{"formula": "Al", "sg": "No. 225", "case": "cleavage fracture on a (111) plane decorated with Os_Al substitutional defects, 3.63 Os per nm² or 1 per 4 primitive cells of the plane, neutral cell, cut between atomic planes 2.30 Å apart", "xc": "PBEsol on rescaled r²SCAN geometries", "remark": "the same calculation in r2SCAN missed its lab check", "segregation energy per Os atom from the bulk to the relaxed fracture surface (negative for an embrittler) [eV]": 0.56, "relative change in relaxed W_sep vs. the pure crystal [%]": 16.4}